First-principles data

[LDA] Ag₂CdI₄ (I4̄2m), (101) face, 17.0 Å thin film: ionization energy = 6.18 eV
[LDA] GaAl₃P₃As (P3m1), (112̄0) face, 7.8 Å thin film: ionization energy = 5.80 eV
[HSE] Sr₂IrNiO₆ (I4/m), (100) face, 8.2 Å thin film: ionization energy = 4.87 eV
[SOGGA] Zr₂SSe₃, 2D form: ionization energy = 5.70 eV
[r²SCAN+D3(BJ)-ATM] FrOsF₆ (R3̄), (112̄0) face, 12.1 Å thin film: ionization energy = 7.25 eV
[r²SCAN+rVV10] Mg2HgZn2Te5 (Imm2), (100) surface, 6.7 Å film: ionization energy = 5.52 eV
[r²SCAN] Rb2CdO2 (Pbcn), (001) surface, 9.4 Å film: ionization energy = 3.28 eV
[r²SCAN+rVV10] scheelite-type CaMoO₄, (001) face, 8.5 Å thin film: ionization energy = 7.76 eV
[GGA-PBEsol] GaB₂P₃ (Imm2), (100) face, 8.4 Å thin film: ionization energy = 5.51 eV
[HSE] RbBeF3 (P212121), (001) surface, 6.3 Å film: ionization energy = 8.79 eV
[LDA] Ca₂Hf₃O₈ (C2/m), (100) face, 10.5 Å thin film: ionization energy = 4.52 eV
[r²SCAN] BeGeN₂ (I4̄2d), (110) face, 8.9 Å thin film: ionization energy = 6.17 eV
[GGA-PBEsol] Na₃Ba₃AsSb₂ (P6̄2m), (101̄0) face, 14.4 Å thin film: ionization energy = 2.86 eV
[HSE] Mg₂CdZn₂Se₅ (R3m), (112̄0) face, 8.2 Å thin film: ionization energy = 6.45 eV
[r²SCAN] As₂Te₃, 2D form: ionization energy = 5.01 eV
[HSE] Ga4TeSeS2, neutral S-on-Se antisite in a sheet, 32-atom cell (remark: doubtful): ionization energy = 6.07 eV